ωB97X-D3(BJ) gives gaseous HC3N⁻ (doublet, anion of: cyanoacetylene) a highest Hirshfeld spin population on one C atom that bears no H of 0.30 and an unpaired spin population on nitrogen from Hirshfeld analysis of 0.13.